First-principles data

InGaZnO4 (indium gallium zinc oxide) in P2/m, monoclinic, pair made of an O self-interstitial and Ga-site Al, Ga and Zn ordered in rows, charge +1, spin 1/2, about Cs symmetry, nucleus: In with 6 O at 2.09 to 2.27 Å, 3.01 Å from the atom with the most spin, mean of 2 alike
functional: PBEsol on HSE06 geometries
NQCC of ¹¹⁵In: 176 MHz
spin density integrated over the atom's Voronoi cell: 0.006 electrons

gaseous Mo(NEtMe)5
functional: PBE0-D3(BJ)
min. d(Mo-N) (central atom–ligand): 1.946 Å
longest center-to-ligand Mo-N distance: 2.117 Å
IAO charge on the central Mo: 1.40 e
net atomic charge of the central molybdenum atom by Bader partitioning: 2.22 e